Calculated properties

Calculations on the (112̄0) facet of hexagonal perovskite cesium vanadium trichloride (film thickness 7.2 Å) with HSEsol (remark: not the ground state) yield a net spin moment of 0.6 Bohr magnetons per atom.

With PBEsol+D3(BJ), we obtain for a sheet of BiSbS3 [C2/m] (2 layers) an EA of 4.9 eV.

With PBEsol, we obtain for a neutral O vacancy in UOF4 [R3m] (36-atom cell) an avg. 1NN radial relaxation around the defect (+ outward, − inward) of -0.540 angstrom and a maximum atomic displacement in the host lattice of 2.377 angstrom.

Calculations on VNi₁₂Sb₃ [P4/mmm, No. 123] with HSE06 yield a formation energy per atom of -0.1 eV atom⁻¹.

Calculations on Zn₂In₂GaGe [P1, No. 1] with HSE06 yield a calculated energy band gap of 0.0 eV.

With BEEF-vdW, we obtain for F substituting for O (site 4 of 4) in Ba2Nb5O9 [P4/mmm] (1 in 18) (remark: doubtful: it includes the strain energy of another functional's geometry) a substitutional energy of 1.1 eV.

Calculations on BaLaPd₂P₂ [P3̄m1, No. 164] with MACE-MPA-0 (machine-learned potential) yield a lowest optical phonon frequency at Γ (imaginary shown as negative) of 61.18 1/cm.

With PBEsol, we obtain for Sn substituting for Ge in Ge2N2O [Cm] (1 in 12) (remark: doubtful: it relaxed to a cell whose proportions differ from the given one's by over 8%) a substitutional energy of 1.2 eV.

Calculations on CdHg5S6 [P1] with r2SCAN+D3(BJ) yield a calculated largest spacing between adjacent energy levels near the Fermi level of 1.552 eV and a calculated electronic gap between occupied and empty levels of 1.552 eV.

Calculations on carbon substituting for silicon (CSi) in HfWSi [Pnma, No. 62] (1 in every 8 substituted) with r2SCAN yield a unit cell dimension a of 6.828 angstrom, a b lattice parameter of 3.481 angstrom, a unit-cell edge length c of 8.089 angstrom, an average bond length at the dopant site (9 nearest neighbors) of 2.570 angstrom and a relative change in mean atomic volume of -2.430 %.

Calculations on the (001) facet of PtBiSe [P2₁3, No. 198] (film thickness 12.9 Å) with r2SCAN yield a surface formation energy of 0.5 J/m².

Calculations on hafnium substituting for tantalum (HfTa) in Ta₂Nb₂Ru [I4/mmm, No. 139] (1 in every 10 substituted) with OFR2 yield an average DOS within approximately ±0.4 eV of the Fermi level of 0.680 states/eV per atom.

With HSE06, we obtain for the (110) surface of BeCdSe2 [I-42d] (4.0 Å film) an average nearest-neighbour interatomic distance of 2.254 angstrom, a separation of the film's two opposite outermost atomic planes of 2.881 angstrom and a shortest interatomic distance d_min of 2.137 angstrom.

Calculations on a sheet of BeTlSbCl₆ [P3, No. 143] (1L nanosheet) with HSE12s yield a calculated Eg^dir of 4.030 eV and a direction-averaged hole mass mh (harmonic mean) of 2.075 m₀.

With vdW-DF2, we obtain for I substituting for Te in Hg3STe2 [C2] (1 in 8) a calculated largest spacing between adjacent energy levels near the Fermi level of 0.372 eV and a calculated electronic gap between occupied and empty levels of 0.000 eV.

With r2SCAN, we obtain for the (100) facet of MgPt₂Ni [I4/mmm, No. 139] (film thickness 3.9 Å) a surface formation energy of 1.7 J/m².